Simulation summary

1. wurtzite ZnO (space group P63mc), Ir on Zn's site, charge +1, spin 1, about Cs symmetry, nucleus: Zn with 4 O at 1.95 to 1.96 Å, 3.4 Å from the atom with the most spin, mean of 2 alike: r2SCAN on HSE06 geometries C_Q(⁶⁷Zn) 8.77 MHz, integrated spin magnetization in the atom's Voronoi volume 0.014 electrons